DFT results

Formula; System; Theory; Remark; Result
Rh(111) surface step CH3OH(a) → CH2OH(a) + H(a) (1.9 MeCp/nm² preadsorbed); surface cell area 1.57 nm²; RPBE//rev-vdW-DF2; -; "activation energy from the adsorbed reactant 0.89 eV; ETS − E(separately adsorbed products) 0.57 eV"
reaction cyclo[C(CH3)CH2CH2CH2CH2]* → cyclo[C(CH3)CH2CH2CH2CH]* + H* on Al-terminated D023-ZrAl3(110); -; r²SCAN+rVV10//rev-vdW-DF2; the same calculation in rev-vdW-DF2 missed its lab check; activation energy from the adsorbed reactant 1.08 eV
Ir(100)-mediated conversion of the BOC(CH3)(CHC(CH3)(O)) adsorbate to acetylacetonate and B adspecies; acac: acetylacetonate; optB88-vdW//rev-vdW-DF2; "the same calculation in rev-vdW-DF2 missed its lab check; the barrier may be too low, as DFT didn't follow the whole path"; activation energy from the adsorbed reactant 1.19 eV
the reaction AlH(iPr-amd)* → AlH* + iPr-amd* on Al/Cu-terminated η2-CuAl(001) (axes b < c < a); iPr-amd: N,N'-diisopropylacetamidinate; RPBE//rev-vdW-DF2; the barrier may be far too high, as the path may not begin at the reactant's lowest pose; activation energy from the adsorbed reactant 0.76 eV
SiI3* decomposition to SiI2* + I* on the Si termination of C49-TiSi2(021) in the a < c < b cell setting; -; RPBE//rev-vdW-DF2; "the surface itself rearranges; an adsorbate has partly split; DFT didn't follow the whole path; the saddle is mainly another motion than the bond's breaking"; activation energy from the adsorbed reactant 0.09 eV
surface dissociation step CH3CCHC(CH3)O* + * → CH3C(O)CHCCH2* + H* on Al/Ru-terminated RuAl(110); -; r²SCAN+rVV10//rev-vdW-DF2; "the same calculation in rev-vdW-DF2 missed its lab check; the slab's lower magnetic state isn't used"; activation energy from the adsorbed reactant 0.26 eV
the reaction SiH3Cl* → SiH3* + Cl* on Si-terminated Mo3Si(110) precovered with 3.7 PF3 per nm²; 1.35 nm² cell; RPBE//rev-vdW-DF2; "the layer rearranges into a higher form than its reference, and a lower one may exist; the reactant is unbound in this method, so this means little"; activation energy from the adsorbed reactant 0.55 eV
loss of one H atom from adsorbed CH2CHCC to the surface, forming CHCHCC* and H*, on Al-terminated Ni2Al3(10-11); -; rev-vdW-DF2; this method missed its lab check; activation energy from the adsorbed reactant 1.36 eV
N2H4* → 2 NH2* on CO-precovered Mo(110) (7.1 CO/nm²); surface cell area 1.12 nm²; r²SCAN+rVV10//rev-vdW-DF2; the same calculation in rev-vdW-DF2 missed its lab check on clean surfaces' barriers; "activation energy from the adsorbed reactant 0.91 eV; ETS − E(separately adsorbed products) 3.12 eV; transition-state destabilisation relative to the clean surface, both energies referenced to the gas (positive = less stable) -0.16 eV"
the reaction HCN* → CH* + N* on Si-terminated TaSi2(10-12) precovered with 7.9 Si per nm²; 1.53 nm² cell; RPBE//rev-vdW-DF2; -; "activation energy from the adsorbed reactant 1.20 eV; Ea,app (from the gas-phase reactant) 0.43 eV; transition-state destabilisation relative to the clean surface, both energies referenced to the gas (positive = less stable) 0.82 eV"
reaction Sc(Me-amd)2* → Sc(Me-amd)* + Me-amd* on Sc/Si-terminated ScSi(010) (axes c < a < b); Me-amd: N,N'-dimethylacetamidinate; optB88-vdW//rev-vdW-DF2; "the same calculation in rev-vdW-DF2 missed its lab check; the saddle has no imaginary mode on a rigid slab; the barrier may be too low, as DFT didn't follow the whole path; the saddle is mainly another motion than the bond's breaking"; activation energy from the adsorbed reactant 2.53 eV
elementary step *SiClI2 → *SiClI + *I on the Ni/Si-terminated (010) facet of NiSi in the cell setting with b < a < c; -; r²SCAN+rVV10//rev-vdW-DF2; "the same calculation in rev-vdW-DF2 missed its lab check; the barrier may be too low, as DFT didn't follow the whole path"; activation energy from the adsorbed reactant 0.20 eV
the reaction Ru(CO)5* → Ru(CO)4* + CO* on Ru(0001) precovered with 5.0 O per nm²; 1.59 nm² cell; optB88-vdW//rev-vdW-DF2; "the same calculation in rev-vdW-DF2 missed its lab check on clean surfaces' barriers; a ligand is bound by another atom than usual; an adsorbed state may be short-lived"; activation energy from the adsorbed reactant 0.00 eV
the reaction HfHCp(NH)* → HfCp(NH)* + H* on Hf/N-terminated HfN(100); -; rev-vdW-DF2; this method missed its lab check; activation energy from the adsorbed reactant 1.19 eV
elementary step CH3CCH2* → CH3C* + CH2* over Al/Cu-terminated CuAl2(101) (θ phase); -; r²SCAN+rVV10//rev-vdW-DF2; the same calculation in rev-vdW-DF2 missed its lab check; activation energy from the adsorbed reactant 1.55 eV
the reaction Ti(CH3)CpCl2* → TiCpCl2* + CH3* on Al-terminated Al3Ti(110); -; rev-vdW-DF2; this method missed its lab check; activation energy from the adsorbed reactant 0.73 eV